Computed values

Compound, Space group, Method, Result
La5Zn2O2, Ima2, "r²SCAN+rVV10, with independent particles", "k (film, λ = 193 nm) 1.33; n_film(193 nm) 1.26"
NaCu(SO4)F, C2/c, r²SCAN+U+rVV10, maximum local magnetic moment 0.77 Bohr magnetons; μ_0M 0.00 T; magnetic energy difference ΔE = E_other − E_FM (lowest-energy other order) -16 meV per magnetic atom
Na2CdSnS4, I-4, strained cells' stresses (r²SCAN+rVV10), longitudinal (P-wave) modulus fed into AMSET 37 GPa
Ni3PdSi4, Pm, r2SCAN, "electrical resistivity due to phonon scattering at 300 K in the direction of highest conductivity, calculated with r²SCAN 11.18 μΩ cm"